Simulation summary

compound & symmetry & case & method & magnetic ions' share of the states at the poorer edge of the gap by DMFT, taken as 0 if there is no gap or a wide band sets it [%] \\
\hline
AlMoB$_{2}$O$_{6}$ & R$\bar{3}$ & double counting: following, kelvin: 600 & r2SCAN+DMFT at 600 K & 86 \\